First-principles data

- Mg14NiAlO16 (Pmmm): r²SCAN+U and HSE06 highest longitudinal-optic (LO) polar mode frequency 797 1/cm
- AgCuMgF6 (P-31c): r²SCAN and HSE06 highest longitudinal-optic (LO) polar mode frequency 500 1/cm
- YSb3S6 (P21/m): r²SCAN and r²SCAN+rVV10 highest longitudinal-optic (LO) polar mode frequency 361 1/cm
- Rb2Pd3US6 (Fmmm): r²SCAN+U and PBEsol+U highest longitudinal-optic (LO) polar mode frequency 348 1/cm